formula & space group & system & functional & remark & result \\
\hline
Ba6Au2TlI3 & C2/m & - & r²SCAN+rVV10 & - & field gradient Vzz (Au) -5.90 ×10²¹ V/m²; field gradient's asymmetry (Au) 0.72; quadrupole coupling size (Au) 78.1 MHz; highest NQR line (Au) 42.3 MHz \\
tungsten trioxide & P21/c & - & DFT-r2SCAN & - & electron polaron mass 0.74 m_e \\
pyrite iron disulfide & - & holes in the valence band & HSE06 + spin-orbit coupling & - & Seebeck coefficient at 600 K (doping 1e+18 per cm³) 906 μV/K; Seebeck coefficient at 600 K (doping 1e+19 per cm³) 708 μV/K; Seebeck coefficient at 600 K (doping 1e+20 per cm³) 510 μV/K; Seebeck coefficient at 600 K (doping 1e+21 per cm³) 314 μV/K \\
scheelite-type calcium molybdate & I41/a & O_i defect, in the growth that favours it most & r²SCAN with HSE06 band edges & further charges may be stable & formation energy with Fermi level at valence band top (charge +2) 1.14 eV \\
SrIrF6 & R-3 & - & DFT-r2SCAN & - & field gradient Vzz (Ir) 46.2 ×10²¹ V/m²; field gradient's asymmetry (Ir) 0.00 \\
Mo2C (010) on a rhombohedral Ga2O3 (10-11) substrate & - & - & r²SCAN+rVV10 with HSE06 band edges & this method failed a lab check: a barrier's change between two metals on one substrate & electron barrier 0.89 eV; hole barrier 3.74 eV \\
LaCuOSe & P4/nmm & - & r²SCAN + spin-orbit coupling & - & undoped Seebeck coefficient (c, 900 K) -284 μV/K \\
In0.4375Al0.4375Ga0.125P/GaAs on AlP0.75Sb0.25(110) & - & - & HSE06 + spin-orbit coupling & - & electron barrier from the first layer into the second -0.194 eV \\
Zr3Mn2Cu & P4/mmm & - & r²SCAN + spin-orbit coupling & - & orbital moments (spins along c, Mn) -0.008 μB; orbital moments (spins along a, Mn) -0.001 μB \\
YCoIrSi2 & I-4m2 & iridium-193 Mössbauer spectra & DFT-r2SCAN & - & quadrupole splitting (Ir) -0.52 mm/s; field gradient Vzz (Ir) -3.36 ×10²¹ V/m²; field gradient's asymmetry (Ir) 0.00 \\
K2(OH)Br & P21/m & K_i defect, in the growth that favours it most & r²SCAN with HSE06 band edges & - & formation energy with Fermi level in mid gap -0.21 eV \\
Ba2Ag2ZnO2Se2 & Cmce & - & HSE06 + spin-orbit coupling & - & undoped carriers of each sign (900 K) 2.7e+14 per cm³ \\
Ce3Au3Bi4 & I-43d & at 300 K & r²SCAN+rVV10 & - & frequency below which heat is carried in 100 nm grains (50%) 29 cm-1; frequency below which heat is carried in 100 nm grains (90%) 70 cm-1 \\
(V0.75Mn0.25)2O5 & Pmmn & substitutionally disordered alloy & r²SCAN+rVV10 & - & net spin moment 0.00 μB/atom \\
strontium metaborate & Pbcn & at 300 K & DFT-r2SCAN & - & four phonon percent of heat carrying phonons scattering 13; tunnelling percent of conductivity 5 \\
Bi3InSn2Se8 & C2/m & holes in the valence band & r²SCAN + spin-orbit coupling & The undoped crystal's own electrons and holes change the coefficient by 10 μV/K or more up to 10²⁰ per cm³ at 300 K, up to 10²⁰ at 600 K and up to 10²¹ at 900 K, and the second set's often at heavier doping and lower temperature too. Those values, of which some even have their sign reversed, hang on the gap, and on giving electrons and holes the same relaxation time. r2SCAN usually makes a gap too narrow. HSE06 gives these bands a gap of 0.08 eV & highest power factor over relaxation time (300 K) 9.7 ×10¹⁰ W/(m K² s); highest power factor over relaxation time (600 K) 14 ×10¹⁰ W/(m K² s) \\
Sr2MgIr2 & C2/c & - & DFT-r2SCAN & - & field gradient Vzz (Ir) -13.9 ×10²¹ V/m²; field gradient's asymmetry (Ir) 0.97; quadrupole coupling size (Ir) 275 MHz; highest NQR line (Ir) 157 MHz \\
Mg10AuBi4 & I4/m & - & r²SCAN+rVV10 & - & field gradient Vzz (Au) 0.64 ×10²¹ V/m²; field gradient's asymmetry (Au) 0.00; quadrupole coupling size (Au) 8.50 MHz; highest NQR line (Au) 4.25 MHz \\
Sr6ON2F3 & C2/m & - & DFT-r2SCAN & - & nearest neighbours (Sr–F) 2.49 Å; nearest neighbours (Sr–O) 2.55 Å; nearest neighbours (Sr–N) 2.57 Å \\
Ba2IrAgC & P4/mmm & iridium-193 Mössbauer spectra & DFT-r2SCAN & - & quadrupole splitting (Ir) -14.08 mm/s; field gradient Vzz (Ir) -91.3 ×10²¹ V/m²; field gradient's asymmetry (Ir) 0.00 \\
C44H32 & P-1 & - & r²SCAN+rVV10 shifted to the HSE06 gap & - & refractive index at 589 nm 1.80 \\
Sr2Cu4AuGe3 & P-4m2 & - & DFT-r2SCAN & - & field gradient Vzz (Au) 19.3 ×10²¹ V/m²; field gradient's asymmetry (Au) 0.00 \\
PtCuAg2 & Pmm2 & - & DFT-r2SCAN & - & field gradient Vzz (Pt) -8.94 ×10²¹ V/m²; field gradient's asymmetry (Pt) 0.30 \\
melilite-type Ba2ZnGe2OS6 & - & holes in the valence band & HSE06 + spin-orbit coupling & - & highest power factor over relaxation time (900 K) 18 ×10¹⁰ W/(m K² s) \\